DFT results

crystal; symmetry; functional; theoretical maximum gap around the Fermi energy [eV]; theoretical occupied-unoccupied gap [eV]
LuScSi2O7; C2, No. 5; DFT-r2SCAN; 5.274; 5.274